KNa2Ag3P2 (space group R-3m)
functional: DD-RSH-CAM
calculated widest gap near the Fermi level: 1.353 eV
calculated gap between filled and empty levels: 1.353 eV

rhombohedral BiAlO3 (space group R3c), platinum-on-aluminum substitution, 1 out of 8
functional: HSE06 hybrid DFT
calculated widest gap near the Fermi level: 1.882 eV
calculated gap between filled and empty levels: 1.537 eV
net spin moment of the cell: 1 μB
largest spin moment on one atom: 0.613 μB

Hf2SnS5Se, zirconium-on-hafnium substitution (next to 6 S) in a sheet, 1 out of 6
functional: HSE06 hybrid DFT
calculated widest gap near the Fermi level: 1.593 eV
calculated gap between filled and empty levels: 1.593 eV

rhombohedral BaCaSbBr (space group R-3m), neutral missing bromine atom, 32 atoms/cell
functional: HSE06 hybrid DFT
calculated widest gap near the Fermi level: 2.240 eV
calculated gap between filled and empty levels: 0.000 eV

orthorhombic AsS (space group P212121)
functional: HSE06+D3(BJ)
calculated widest gap near the Fermi level: 2.256 eV
calculated gap between filled and empty levels: 2.256 eV
experimental value: AsS (realgar, P21/c): band gap = 2.5 eV

orthorhombic MoSTe (space group Pnma), bromine-on-sulfur substitution, 1 out of 8
functional: r2SCAN+D3(BJ)
calculated widest gap near the Fermi level: 0.621 eV
calculated gap between filled and empty levels: 0.000 eV

tetragonal AlB2As3 (space group I-4m2)
functional: mBJ
calculated widest gap near the Fermi level: 1.255 eV
calculated gap between filled and empty levels: 1.255 eV

In2GaSe2S (space group P3m1), Br substituting for Se (site 2 of 4), 1 in 16
functional: DSH
remark: doubtful
calculated widest gap near the Fermi level: 0.589 eV
net spin moment of the cell: 0.500 μB
largest spin moment on one atom: 0.031 μB